Cleavage fracture on a (100) plane decorated with Ni_Ti substitutional defects in TiN (titanium nitride) (Fm-3m, no. 225) (2.79 Ni per nm² or 1 per 4 primitive cells of the plane, neutral cell, cut between atomic planes 2.12 Å apart, with Ti and N outermost on both sides) was studied in r2SCAN meta-GGA, where its rigid separation energy (at a rigid opening of 2.2 Å) equals 3.327 J/m² and its rigid separation energy (rigidly separated, far apart) equals 3.578 J/m².
Within r2SCAN meta-GGA, cleavage fracture on a (111) plane decorated with Pd_Co substitutional defects in CoSi2 (cobalt silicide) (Fm-3m, no. 225) (fluorite-type structure, 2.05 Pd per nm² or 1 per 4 primitive cells of the plane, neutral cell, cut between atomic planes 1.53 Å apart, with Si outermost on both sides) is found to have a rigid separation energy (rigidly separated, far apart) of 3.277 J/m².